Computed values

1. orthorhombic Mg₂PN₃(100) with an orthorhombic Ni₂Si(001) overlayer: r2SCAN+rVV10 shortest interatomic distance across the interface 1.86 Å, dipole-induced potential shift at the interface 2.26 eV
2. Rh₂Ge in contact with Cd₂SeTe(110): r²SCAN interfacial energy 1.03 J/m2
3. MoSi₂(110)/monolayer GeSe contact: r2SCAN+rVV10 ideal work of separation (unrelaxed) 1.402 J/m2, vertical separation d_z at the interface 2.688 Å, work function Φ of the contact 4.135 eV, vacuum-level shift ΔE_vac upon sheet adsorption 0.060 eV
4. NiSi₂ in contact with Si(111), with segregated Ga: r²SCAN interfacial energy 0.31 J/m2